Computed values

When Mg$_2$Si (10$\bar{1}$0) in P$\bar{6}$2m (12.2 Å film) is calculated with DFT (PBEsol), the DOS near E$_F$ (about ±0.2 eV) is 0.287 states/eV per atom.
We ran DFT (r2SCAN) on HfZr$_2$ (001) in Cmcm (5.1 Å film) and found that its DOS near E$_F$ (about ±0.2 eV) is 1.527 states/eV per atom.
When a sheet of ReOF2 in C2/m (2 layers) is calculated with HISS (remark: doubtful: the k-mesh, or the interpolation on it, may be too coarse), the DOS near E$_F$ (about ±0.2 eV) is 0.179 states/eV per atom.
We ran r²SCAN+rVV10 on the (11-20) surface of Y2TeS in R3m (9.9 Å film) and found that its DOS near E$_F$ (about ±0.2 eV) is 0.638 states/eV per atom.